Computed values

Calculations on AlB3N3P (space group R3m) with r²SCAN yield a lattice constant a of 2.871 Å, a lattice constant c of 28.72 Å, a density of 3.217 g/cm³ and a mean distance to the nearest neighbour of 1.609 Å.
When unstrained ZnSnSb2 (chalcopyrite, I-42d) is measured, a = 6.273, c = 12.546 Å (298 K) and the density is 5.752 g/cm³ (X-ray). With r²SCAN, we obtain for ZnSnSb2 (space group I-42d) (-0.75% biaxial strain in the (110) plane) a lattice constant a of 6.303 Å, a lattice constant c of 12.57 Å, a density of 5.687 g/cm³, a mean distance to the nearest neighbour of 2.678 Å, a shortest distance from Sn to its first shell of neighbours of 2.821 Å and a longest distance from Sn to its first shell of neighbours of 2.829 Å.
Calculations on MgZnTe$_{2}$ (space group I$\bar{4}$2d, No. 122) (under biaxial strain of +0.5% in the (110) plane) with HSE yield a lattice constant a of 6.327 Å, a lattice constant c of 12.61 Å, a density of 4.540 g/cm³, a mean distance to the nearest neighbour of 2.704 Å, a shortest distance from Zn to its first shell of neighbours of 2.674 Å and a longest distance from Zn to its first shell of neighbours of 2.679 Å.
Calculations on Mg$_{2}$SeTe (space group P4/mmm, No. 123) with r²SCAN yield a lattice constant a of 4.057 Å, a lattice constant c of 5.717 Å, a density of 4.502 g/cm³ and a mean distance to the nearest neighbour of 2.859 Å.
With r²SCAN, we obtain for ScO2 (space group P-1) a lattice constant a of 3.483 Å, a lattice constant b of 5.237 Å, a lattice constant c of 6.076 Å, a density of 3.892 g/cm³, a mean distance to the nearest neighbour of 1.906 Å and a shortest distance from Sc to its first shell of neighbours of 2.036 Å.
With HSE06+D3, we obtain for SiBr$_{3}$ (space group R$\bar{3}$, No. 148) (at 1 GPa) a lattice constant a of 6.498 Å, a lattice constant c of 21.08 Å, a density of 3.462 g/cm³, a mean distance to the nearest neighbour of 2.193 Å, a shortest distance from Br to its first shell of neighbours of 2.193 Å and a longest distance from Br to its first shell of neighbours of 2.193 Å.
Calculations on SiH$_{3}$Br (space group Cmc2$_{1}$, No. 36) (at 2 GPa) with HSE06+D3 yield a lattice constant a of 6.779 Å, a lattice constant b of 5.426 Å, a lattice constant c of 8.232 Å, a density of 2.435 g/cm³, a mean distance to the nearest neighbour of 1.623 Å and a shortest distance from Br to its first shell of neighbours of 2.240 Å.
With HSE, we obtain for In$_{5}$P$_{2}$As$_{3}$ (space group Cm, No. 8) (at 6 GPa) a lattice constant a of 13.76 Å, a lattice constant b of 4.150 Å, a lattice constant c of 10.16 Å, a density of 5.667 g/cm³, a mean distance to the nearest neighbour of 2.516 Å and a shortest distance from In to its first shell of neighbours of 2.493 Å.
Calculations on TaMnCoAl (space group F-43m) (at 4.5 GPa) with r²SCAN yield a lattice constant a of 5.863 Å, a density of 10.60 g/cm³, a mean distance to the nearest neighbour of 2.539 Å, a shortest distance from Co to its first shell of neighbours of 2.539 Å, a longest distance from Co to its first shell of neighbours of 2.539 Å and a change in volume of -1.874 %.
With r²SCAN, we obtain for AlB$_{2}$N$_{3}$ (space group Imm2, No. 44) a lattice constant a of 2.724 Å, a lattice constant b of 8.176 Å, a lattice constant c of 3.914 Å, a density of 3.452 g/cm³, a mean distance to the nearest neighbour of 1.615 Å and a shortest distance from N to its first shell of neighbours of 1.572 Å.
Calculations on Ag$_{5}$In (space group P2/m, No. 10) with r²SCAN (remark: doubtful: the k-mesh, or the interpolation on it, may be too coarse) yield a lattice constant a of 4.166 Å, a lattice constant b of 4.145 Å, a lattice constant c of 6.597 Å and a mean distance to the nearest neighbour of 2.913 Å.
Calculations on MgZn$_{3}$S$_{3}$Se (space group Amm2, No. 38) (under biaxial strain of -1% in the (001) plane) with r²SCAN yield a lattice constant a of 3.866 Å, a lattice constant b of 7.744 Å, a lattice constant c of 11.20 Å, a density of 3.918 g/cm³, a mean distance to the nearest neighbour of 2.353 Å and a shortest distance from Se to its first shell of neighbours of 2.439 Å.
With r²SCAN, we obtain for BeAl$_{2}$Te$_{3}$Se (space group P1, No. 1) (uniaxial [100] strain of +3%) a lattice constant a of 5.936 Å, a lattice constant b of 5.718 Å, a lattice constant c of 7.029 Å, a density of 4.474 g/cm³, a mean distance to the nearest neighbour of 2.419 Å and a shortest distance from Te to its first shell of neighbours of 2.482 Å.
With r²SCAN, we obtain for Sc$_{2}$ZrCo$_{3}$ (space group P4/mmm, No. 123) a lattice constant a of 3.166 Å, a lattice constant c of 9.509 Å, a density of 6.236 g/cm³, a mean distance to the nearest neighbour of 2.722 Å and a mean distance from Zr to its 8 nearest neighbours of 2.718 Å.
Calculations on Br$_{2}$ICl (space group C2/m, No. 12) (under biaxial strain of -1.5% in the (001) plane) with HSE06+D3 yield a lattice constant a of 16.85 Å, a lattice constant b of 7.049 Å, a lattice constant c of 5.136 Å, a density of 3.670 g/cm³, a mean distance to the nearest neighbour of 2.502 Å and a shortest distance from Br to its first shell of neighbours of 2.376 Å.
Calculations on ScIrCoIn (space group I$\bar{4}$m2, No. 119) with r²SCAN yield a lattice constant a of 4.464 Å, a lattice constant c of 6.309 Å, a density of 10.85 g/cm³, a mean distance to the nearest neighbour of 2.733 Å and a mean distance from In to its 8 nearest neighbours of 2.733 Å.